Computed values

formula & symmetry & functional & result \\
\hline
Sr2PtGe & P2_1/m & DFT-r2SCAN & average QTAIM atomic volume of Sr 21.6 Å³; average QTAIM atomic volume of Pt 37.0 Å³; average QTAIM atomic volume of Ge 33.8 Å³ \\
La2IrSn & Cmcm & DFT-r2SCAN & average QTAIM atomic volume of La 24.0 Å³; average QTAIM atomic volume of Ir 31.9 Å³; average QTAIM atomic volume of Sn 35.4 Å³ \\
Ca6Sb3O2 & I4/mmm & r2SCAN+rVV10 & average QTAIM atomic volume of Ca 14.1 Å³; average QTAIM atomic volume of Sb 51.4 Å³; average QTAIM atomic volume of O 17.5 Å³ \\
Mg2Rh3Al5 & C2/c & DFT-r2SCAN & average QTAIM atomic volume of Mg 5.9 Å³; average QTAIM atomic volume of Rh 31.0 Å³; average QTAIM atomic volume of Al 9.9 Å³ \\